Simulation summary

## Na3As-type Na$_3$Sb, lattice parameters and atomic positions from r2SCAN+rVV10
G₀W₀@r2SCAN results
calculated E$_g$: 1.49 eV
observed: band gap = 1.1 eV (hexagonal, Na3As type, n-type)

## hcp Zn (space group P63/mmc)
HSE06 hybrid DFT results
Debye temperature (Θ$_D$): 340 K
observed: Debye temperature = 305 K (hcp)